Simulation summary

- an adlayer of CO on W(110), 1.14 nm² cell: r2SCAN+rVV10//rev-vdW-DF2 average adsorption energy per adsorbate at a coverage of 14.1 nm⁻² (negative if bound) -1.97 eV
- free-standing rock-salt (Fm-3m) ZnO(110) slab with 5 cation layers, unpassivated: PBEsol on r2SCAN+rVV10 geometries (remark: not checked against measurements; unsure, as the film's gap is nearly or fully closed in r2SCAN+rVV10) surface energy per unit area (mean of both faces) 1.7 J/m^2, energy relative to bulk wurtzite (P63mc) 755.6 meV per cation, abs. face-to-face vacuum-level offset 0.00 eV
- InP (F-43m, no. 216), Bi on P's site at the intrinsic stacking fault on (111), q = 0: r2SCAN (VASP) relaxation volume far from the fault 19.2 Å3
- CCHCHCHCH(C)O* fragmentation step giving CHCHCHC* + CCHO* on an Ru(10-11) slab: harmonic transition-state theory on rev-vdW-DF2 (remark: this method missed its lab check on barriers) log₁₀ of the forward rate constant k_f (s⁻¹) at 200 °C 9.4, log₁₀ of the forward rate constant k_f (s⁻¹) at 300 °C 10.2, log₁₀ of the forward rate constant k_f (s⁻¹) at 400 °C 10.7, log10(k_rev/s⁻¹) at 300 °C, per site at unit coverages 0.3
- gaseous Pd(acac)2, name: bis(acetylacetonato)palladium: r2SCAN-D4//ωB97X-D3(BJ) (remark: not checked against measurements) vertical ionisation energy (VIE) 7.33 eV, first adiabatic ionization energy 7.40 eV, adiabatic EA 0.78 eV, VDE of the anion 1.86 eV
- Cl loss from Ta(NH2)Cl4* to give Ta(NH2)Cl3* and Cl* on the N-terminated (10-11) facet of epsilon-TaN: harmonic transition-state theory on rev-vdW-DF2 (remark: this method missed its lab check on barriers) log10(k_rev/s⁻¹) at 300 °C, per site at unit coverages -0.2
- SiO2-covered Si(110) (model #2), Si atom (bonded to 4 O at 1.53 to 1.69 Å; 1.5 Å from the defect's centre; 3.0 Å into the amorphous SiO2 from the interface) at an O dangling bond (backed by one Si) (charge -1; 3.6 Å into the amorphous SiO2 from the interface) in a stack: r2SCAN ΔSCF on HSE06 geometries (remark: atoms' shifts narrowly missed their lab check; one small model of the interface; the frozen core made Si's shifts 12% too large in test molecules; includes this model's interface dipole) Si 2p binding energy minus its mean over interior atoms of the silicon without the defect 1.24 eV
- amorphous ternary oxide containing indium and zinc in a mole ratio of 1 to 3, O atom (neighbours Zn at 1.90 Å (which has 4 O), Zn at 1.92 Å (4 O), Zn at 2.01 Å (4 O), In at 2.36 Å (6 O); H at 2.27 Å; 2.27 Å from the defect) at interstitial H (charge -1; as H on metal; nearest metals Zn at 1.6 Å, Zn at 1.7 Å, In at 2.7 Å, Zn at 2.7 Å and In at 2.8 Å): r2SCAN ΔSCF (remark: not checked against measurements; a learned potential made the glass; usually not the lowest form at this charge; without the cell's charged background, about 0.2 eV higher per unit of positive charge) O 1s XPS binding energy shift vs. the mean over O atoms in the defect-free film -0.20 eV
- TiAl (P4/mmm, no. 123), H_i, p(H2) = 1 bar, compound formation neglected: r2SCAN+rVV10 on rescaled r2SCAN geometries (remark: not checked against measurements; run without spin, though r2SCAN would give the crystal moments; beyond the dilute limit, so only a formal value) log10 of the equilibrium concentration of dissolved H in atoms per host atom at 100 °C -1.4
- the first transition state in the aqueous oxidation of the Si-Si bond of SiH-Si under the dimer of a nine-atom cage cut from Si(100) and capped with H (a cluster model of silicon) by HO2⁻, 3 further explicit waters, etchant at 1 mol/L, multistep oxidation; at this point: Si-O forms: B3LYP-D4/C-PCM (remark: the vibrations don't confirm a saddle) Si–Si distance to the leaving group 2.345 Å, imag. freq. (abs. value) 27 cm⁻¹
- the gas-phase dissociative electron attachment e⁻ + Si(nPr)Cl → SiCl⁻ + nPr: ωB97M-V//ωB97X-D3(BJ) (remark: not checked against measurements) minimum energy thermochemically required for the reaction at 0 K 1.92 eV
- α-quartz SiO2, P_i: r2SCAN with HSE06 band edges (remark: a lower state may be missing; the host's gap may be too narrow) donor level (0/+1) above E_v 3.32 eV, donor level (0/+1) below E_c 4.47 eV, acceptor level (−1/0) above E_v 5.28 eV, acceptor level (−1/0) below E_c 2.52 eV
- aqueous conversion of [Fe(OH)3(H2O)]⁻ (distorted tetrahedral, quintet) to [Fe(OH)3]⁻ (trigonal planar, quintet), mass-balanced with liquid-phase water: r2SCAN-D4/SMD//B3LYP-D4 with no outer waters (remark: not checked against measurements) ΔG⦵ at 25 °C -29.2 kJ/mol
- gas-phase electron-impact dissociative ionization CoCl2(C2H4) + e⁻ → Cl⁺ + CoCl(C2H4) + 2e⁻: r2SCAN-D4//ωB97X-D3(BJ) (remark: not checked against measurements) minimum energy thermochemically required for the reaction at 0 K 15.86 eV
- gaseous SiMe3(OtBu)⁺, doublet, cation of: (tert-butoxy)trimethylsilane: ωB97X-D3(BJ) highest methyl ligand spin population (Hirshfeld) 0.63, Hirshfeld spin population on the tert-butoxide ligand 0.14
- Hf2CuSb3 (P-4m2, no. 115), r²SCAN geometry: HSE06 + Boltzmann transport with a constant relaxation time (remark: the same calculation in r2SCAN missed its lab check on Hall coefficients for a constant mean free path; a component's sign depends on the scattering that is assumed; so anisotropic that a polycrystal's value can lie far from the mean) low-field ordinary Hall constant at 295 K for a field applied along the a direction (positive if hole-like) 4.13 ×10⁻¹⁰ m³/C, ordinary weak-field Hall coefficient at 295 K with the field along the c axis (negative for electron-like carriers) 2.44 ×10⁻¹⁰ m³/C, orientationally averaged weak-field ordinary Hall coefficient at 295 K 3.56 ×10⁻¹⁰ m³/C
- acid dissociation [Ru(C2O4)(H2O)4]⁺ ⇌ [Ru(C2O4)(OH)(H2O)3] + H⁺ in water, ligand, in any protonation state: oxalate: ωB97M-V/SMD//B3LYP-D4 with no outer waters and a literature proton hydration energy (remark: this method missed its lab check; the method's mean absolute error on like measurements is 4.1 log units) pKa (25 °C) -1.9, standard free energy of reaction (ΔG°_r, 25 °C) -11.0 kJ/mol
- gaseous Ni(CH2CHCH2)Cl: ωB97M-V//ωB97X-D3(BJ) spin-splitting energy E(S = 1) − E(S = 0) 27.1 kJ/mol
- reduced-density amorphous InGaZnO4 (ρ = 4.75 g cm⁻³), In atom (bonded to 5 O; 3.05 Å from the defect) at an O vacancy holding one H (charge -1; as H on metal; the missing O was bonded to 2 In, 1 Ga and 1 Zn; nearest metals Zn at 2.1 Å, Ga at 2.2 Å, In at 2.6 Å, Ga at 3.2 Å and In at 3.2 Å): r²SCAN (remark: not checked against measurements; a learned potential made the glass; it may ionize in a larger cell; metals trap two of the electrons, and in HSE06 such forms are almost never as stable as charge +1; includes a lasting rearrangement of the glass; without the cell's charged background, about 0.2 eV higher per unit of positive charge; with the core hole its sign may differ) initial-state ΔBE(In 1s) vs. the In mean in the defect-free film -0.52 eV, initial-state contribution to the In 1s binding energy shift, referenced to the same atom with no defect present -0.07 eV
- hydroxylated hexagonal La2O3(0001) (10.0 OH/nm²), surface O atom (bonded to H and 2 La, and to Mo of the adsorbate; donating an H bond to O; 0.3 Å below the adsorbate-free surface's top heavy atom) beside the adsorbed product of the step O-H* + MoO2Cl2 → O-MoO2Cl* + HCl, adsorbed at a surface density of 0.83 × 10¹⁴ per cm²: HSE06 ΔSCF on r2SCAN+rVV10 geometries (remark: its lab check passed, but had no case like this; one of several forms of this termination; the surface is metastable, as it has a lower form; the product may have lower forms; a little less sure, as it converged slowly) O 1s core-level binding energy (CLBE, from the surface's pre-adsorption vacuum level, aligned to one measured peak) 535.32 eV
- clean (001) face of TiSi2 in the C54 structure, surface Ti atom (bonded to 7 Si, and to F and 2 C of the adsorbate; 0.2 Å above the adsorbate-free surface's top heavy atom) beside reacted hexafluorobutadiene (split into C4F3 (on Si and Ti) and 3 × F (on Ti)), adsorbed at a surface density of 0.64 × 10¹⁴ per cm²: RPBE ΔSCF on r2SCAN+rVV10 geometries (remark: its lab check passed, but had no case like this; the thin slab distorts; the surface is metastable, as it has a lower form; other products may be lower) Ti 2p3/2 binding energy shift relative to the substrate peak 1.10 eV
- one Ni atom on free-standing monolayer h-BN with a single B vacancy whose 3 rim atoms are replaced by O: RPBE on r2SCAN+rVV10 geometries (remark: not checked against measurements; an electronic state is unsure; assumes that the spin changes freely) through-sheet diffusion barrier from where the atom lands 0.94 eV
- α-As2Te3, Si_Te, Wyckoff position 4i, 3-fold coordinated by As, average bond length 2.82 Å: r2SCAN+rVV10 closest silicon–arsenic distance, charge state 0 2.42 Å, Si dopant offset from the lattice site at q = 0 0.91 Å, closest silicon–arsenic distance, charge state -2 2.41 Å, Si dopant offset from the lattice site at q = -2 0.20 Å
- thermal atomic layer deposition of Mo on Mo(321) from Mo(C6H6)2 and H2, with Mo(C6H6)2 dosed first, doses: 10 Pa for 2 s then 100 Pa for 10 s, with 5 s purges: a mean-field microkinetic model on r2SCAN+rVV10//rev-vdW-DF2 (worse than guessing on published processes) (remark: this model missed its lab check; every site acts as a step edge in the model; the precursor already loosens a ligand as it lands; the model has no sink for the precursor's carbon, so any that stays limits growth; saturation is unsure, as dense layers rebuild the surface; no growth of Mo, with solid MoC favoured; that may be false, as this functional puts deposition too far uphill; the lack of growth may be false, as a ligand can't leave in the model) net growth per cycle (GPC) of Mo at 100 °C 0.00 atoms/nm²